Simulation summary

Mg0.25Zn0.75Se/Ge, (110) orientation, at the in-plane lattice constant of AlAs / HSE06 with spin–orbit coupling (remark: this method failed a lab check: barrier for electrons) / conduction-band offset (Ge minus Mg0.25Zn0.75Se): -0.148 eV